{"formula": "Y₂Mo₃O₁₂", "sg": "C2/c", "xc": "DFT-r2SCAN", "formation enthalpy [eV/atom]": -2.73}
{"formula": "Hf₂Co₂SnSb", "sg": "P321", "xc": "DFT-r2SCAN", "bulk modulus K [GPa]": 144}